{"formula": "layered hexagonal (held flat) AlN with Mg on 8.33% of the cation sites and Hf on 8.33% of the cation sites", "case": "clamped to the wurtzite phase's (0001) plane at -3% biaxial strain, one quasi-random Al40Mg4Hf4N48 cell", "xc": "HSE06 on r2SCAN+rVV10 geometries", "remark": "this method missed its lab check", "calculated band gap (counting any defect levels) [eV]": 3.23}
{"formula": "Sn-alloyed polar Pca2₁ Hf0.5Zr0.5O2 with Sn on 6.25% of cation sites", "case": "(111) film, +2% biaxial strain, Hf15Zr15Sn2O64 SQS cell, homogeneous polarization switching with polar and spacer layers interchanged", "xc": "HSE06 on r2SCAN+rVV10 geometries", "remark": "another path to the same state is lower", "calculated band gap (at the transition state) [eV]": 5.89}
{"formula": "wurtzite-type Al0.75Sc0.25N containing O at 6.25% of anion sites and charge-balancing cation vacancies at 2.08% of cation sites", "case": "(0001) epitaxial film, biaxial strain of 0%, alloy modelled by one Al35Sc12N45O3 SQS, spatially uniform P reversal passing through hexagonal BN-like layers", "xc": "HSE06 on r2SCAN+rVV10 geometries", "calculated band gap (at the transition state) [eV]": 3.08}
{"formula": "polar orthorhombic HfO2 (space group Pca2_1) with 6.25% of the cations replaced by La and 6.25% by Ta", "case": "in-plane cell vectors of the polar phase's (001) plane scaled by 0% biaxial strain, own orientation of lowest energy, one special quasi-random Hf28La2Ta2O64 cell", "xc": "HSE06 on r2SCAN+rVV10 geometries", "remark": "not checked against measurements", "calculated band gap (counting any defect levels) [eV]": 5.31}
{"formula": "rock-salt Al0.75Sc0.25N co-doped with 2.08 at.% Zn and 2.08 at.% Zr (cation basis)", "case": "0 GPa, Al34Sc12ZrZnN48 quasirandom supercell, single configuration", "xc": "r2SCAN+rVV10", "remark": "the same calculation in HSE06 missed its lab check", "calculated band gap (counting any defect levels) [eV]": 1.82}
{"formula": "polar o-HfO2 with 6.25% of the cations replaced by Gd and 1.56% of the O sites left vacant as compensation", "case": "(111) thin film, in-plane biaxial strain 0%, one Hf30Gd2O63 quasirandom supercell, homogeneous ferroelectric switching along the Pbcm path in which O²⁻ penetrates the cation planes", "xc": "HSE06 on r2SCAN+rVV10 geometries", "remark": "4f levels left out", "calculated band gap (at the transition state) [eV]": 4.90}
{"formula": "alpha-PbO2-type polymorph of TiO2 with 1 gallium and 1 antimony co-substituted for titanium in every 16 formula units", "case": "lowest-energy configuration found, zero stress, space group P1", "xc": "HSE06 on r2SCAN+rVV10 geometries", "remark": "not checked against measurements; the α-PbO2-type cell's phonons weren't tested", "calculated band gap [eV]": 4.06}
{"formula": "polar orthorhombic (Pca21) ZrO2 with Ga on 12.5% of the cation sites and compensating vacancies on 3.12% of the O sites", "case": "clamped to the polar phase's (001) plane at -2% biaxial strain, in its own lowest orientation, one quasi-random Zr28Ga4O62 cell", "xc": "HSE06 on r2SCAN+rVV10 geometries", "remark": "not checked against measurements", "calculated band gap (counting any defect levels) [eV]": 5.39}
{"formula": "polar o-Hf0.5Zr0.5O2 with 6.25% of the cations replaced by Sr and 3.12% of the O sites left vacant as compensation", "case": "(001) film, in-plane biaxial strain +2%, a single quasi-random Hf15Zr15Sr2O62 configuration", "xc": "HSE06 on r2SCAN+rVV10 geometries", "remark": "not checked against measurements", "calculated band gap (counting any defect levels) [eV]": 5.01}
{"formula": "antipolar orthorhombic (Pbca) ZrO2 with N on 1.56% of the anion sites and Cl on 1.56% of the anion sites", "case": "Zr32O62NCl supercell, zero stress", "xc": "HSE06 on r2SCAN+rVV10 geometries", "remark": "not checked against measurements", "calculated band gap (counting any defect levels) [eV]": 4.97}
{"formula": "bilayer of MoSiGeN4 (N-Ge-N-Mo-N-Si-N from the bottom) on MoSi2N4 in AbBcBbA BcCaCcB stacking", "case": "stacking notation starts at the bottom, capitals mark anions, common in-plane lattice imposed on the layers", "xc": "r2SCAN+rVV10", "remark": "not checked against measurements", "calculated band gap [eV]": 0.99}
{"formula": "polar orthorhombic HfO2 (space group Pca2_1) with 6.25% of the cations replaced by Sr and 6.25% by W", "case": "zero external stress, single Hf28Sr2W2O64 SQS cell, concerted ferroelectric switching via tetragonal geometry", "xc": "HSE06 on r2SCAN+rVV10 geometries", "calculated band gap (at the transition state) [eV]": 4.19}
{"formula": "Zn/W co-substituted GaN in the layered hexagonal phase, kept flat, with cation-site fractions of 12.5% and 4.17%, respectively", "case": "0 GPa, Ga40Zn6W2N48 quasirandom supercell, single configuration", "xc": "r²SCAN", "remark": "the same calculation in HSE06 missed its lab check", "calculated band gap (counting any defect levels) [eV]": 1.36}
{"formula": "t-phase ZrO2 (space group P42/nmc) with 6.25 cation% Y and 3.12 cation% Mo", "case": "0 GPa, Zr29Y2MoO64 quasirandom supercell, single configuration", "xc": "HSE06 on r2SCAN+rVV10 geometries", "remark": "not checked against measurements", "calculated band gap (counting any defect levels) [eV]": 3.79}
{"formula": "(Bi, Na) co-doped SrZrO3 perovskite (1 Bi and 1 Na on Sr sites per 8 f.u.)", "case": "lowest-energy configuration found, zero stress, space group P1", "xc": "DD-PBE0 on r2SCAN+rVV10 geometries", "remark": "not checked against measurements; functionals give different space groups", "calculated band gap [eV]": 5.35}
{"formula": "polar o-HfO2 with 6.25% of the cations replaced by Lu and 1.56% of the O sites left vacant as compensation", "case": "in-plane cell vectors of the polar phase's (111) plane scaled by 0% biaxial strain, own orientation of lowest energy, one special quasi-random Hf30Lu2O63 cell", "xc": "PBEsol", "remark": "not checked against measurements", "calculated band gap (counting any defect levels) [eV]": 3.42}
{"formula": "polar orthorhombic (Pca21) Hf0.25Zr0.75O2 with Gd on 6.25% of the cation sites and compensating vacancies on 1.56% of the O sites", "case": "stress-free, one quasi-random Zr23Hf7Gd2O63 cell", "xc": "HSE06 on r2SCAN+rVV10 geometries", "remark": "not checked against measurements; 4f levels left out", "calculated band gap (counting any defect levels) [eV]": 4.88}
{"formula": "Zn/Ti co-substituted wurtzite AlN with cation-site fractions of 16.7% Zn and 16.7% Ti", "case": "(0001) epitaxial film, biaxial strain of -2%, alloy modelled by one Al32Zn8Ti8N48 SQS, spatially uniform P reversal passing through hexagonal BN-like layers", "xc": "HSE06 on r2SCAN+rVV10 geometries", "calculated band gap (at the transition state) [eV]": 1.79}
{"formula": "Be/Ge co-doped zinc-blende GaN (12.5% Be and 12.5% Ge, as fractions of cation sites)", "case": "0 GPa, Ga36Be6Ge6N48 quasirandom supercell, single configuration", "xc": "HSE06 on r2SCAN+rVV10 geometries", "remark": "this method missed its lab check", "calculated band gap (counting any defect levels) [eV]": 3.17}
{"formula": "AbbA BaC antiparallel bilayer of CdI2-type ZnBr2 on GaSe", "case": "stacking notation starts at the bottom, capitals mark anions, common in-plane lattice imposed on the layers", "xc": "LDA", "remark": "not checked against measurements", "calculated band gap [eV]": 2.00}
{"formula": "polar o-ZrO2 with 6.25% of the cations replaced by Ga and 1.56% of the O sites left vacant as compensation", "case": "(001) thin film, in-plane biaxial strain +1%, one Zr30Ga2O63 quasirandom supercell, homogeneous ferroelectric switching along the Pbcm path in which O²⁻ penetrates the cation planes", "xc": "HSE06 on r2SCAN+rVV10 geometries", "calculated band gap (at the transition state) [eV]": 4.82}
{"formula": "a bilayer of ZrSSe (Se-Zr-S from the bottom) on GaSe in AbbA CaB stacking", "case": "sites lettered from the bottom, anions in capitals, strained to a common lattice", "xc": "rev-vdW-DF2", "remark": "not checked against measurements", "calculated band gap [eV]": 0.54}
{"formula": "Zn/Si co-substituted wurtzite AlN with cation-site fractions of 16.7% Zn and 16.7% Si", "case": "(0001)-oriented film at +2% biaxial strain, single Al32Zn8Si8N48 special quasirandom structure, lowest unconstrained polarization-switching path found for 48 formula units", "xc": "HSE06 on r2SCAN+rVV10 geometries", "calculated band gap (at the transition state) [eV]": 3.68}
{"formula": "rock-salt AlN co-doped with 12.5 at.% Zn and 12.5 at.% Ge (cation basis)", "case": "0 GPa, Al36Zn6Ge6N48 quasirandom supercell, single configuration", "xc": "r2SCAN+rVV10", "remark": "the same calculation in HSE06 missed its lab check", "calculated band gap (counting any defect levels) [eV]": 2.32}
{"formula": "rock salt AlN with Li on 4.17% of the cation sites and Hf on 8.33% of the cation sites", "case": "stress-free, one quasi-random Al42Hf4Li2N48 cell", "xc": "HSE06 on r2SCAN+rVV10 geometries", "remark": "this method missed its lab check", "calculated band gap (counting any defect levels) [eV]": 3.20}
{"formula": "Be/Sn co-substituted GaN in the layered hexagonal phase, kept flat, with cation-site fractions of 4.17% and 4.17%, respectively", "case": "0 GPa, Ga44Be2Sn2N48 quasirandom supercell, single configuration", "xc": "HSE06 on r2SCAN+rVV10 geometries", "remark": "this method missed its lab check", "calculated band gap (counting any defect levels) [eV]": 2.56}
{"formula": "t-phase HfO2 (space group P42/nmc) with 9.38 cation% Y and 9.38 cation% V", "case": "0 GPa, Hf26Y3V3O64 quasirandom supercell, single configuration", "xc": "HSE06 on r2SCAN+rVV10 geometries", "remark": "not checked against measurements", "calculated band gap (counting any defect levels) [eV]": 3.56}
{"formula": "a bilayer of SnSSe (S-Sn-Se from the bottom) on SnSe2 in AbC BcA stacking", "case": "sites lettered from the bottom, anions in capitals, strained to a common lattice", "xc": "HSE06 on r2SCAN+rVV10 geometries", "remark": "not checked against measurements", "calculated band gap [eV]": 1.09}
{"formula": "Ti-doped t-Hf0.5Zr0.5O2 (P42/nmc, 12.5% Ti on cation sites)", "case": "in-plane cell vectors of the polar phase's (111) plane scaled by -2% biaxial strain, own orientation of lowest energy, one special quasi-random Hf14Zr14Ti4O64 cell", "xc": "LDA", "remark": "not checked against measurements; the tetragonal cell is distorted, and is tetragonal only on average", "calculated band gap (counting any defect levels) [eV]": 3.09}
{"formula": "perovskite CaTiO3 with 1 Ba for Ca and 1 Zr for Ti in 8 formula units", "case": "one quasi-random cell, stress-free, space group P1", "xc": "DD-PBE0 on r2SCAN+rVV10 geometries", "remark": "not checked against measurements", "calculated band gap [eV]": 4.13}
{"formula": "zinc-doped BeO, hexagonal BN-like polymorph with planarity enforced, 16.7% cation-site doping", "case": "0 GPa, Be40Zn8O48 quasirandom supercell, single configuration", "xc": "HSE06 on r2SCAN+rVV10 geometries", "remark": "this method missed its lab check", "calculated band gap (counting any defect levels) [eV]": 5.97}
{"formula": "polar orthorhombic (Pca21) ZrO2 with Ce on 6.25% of the cation sites", "case": "(111) film at +1% biaxial strain, one quasi-random Zr30Ce2O64 cell, uniform polarization reversal through the tetragonal structure", "xc": "HSE06 on r2SCAN+rVV10 geometries", "calculated band gap (at the transition state) [eV]": 4.09}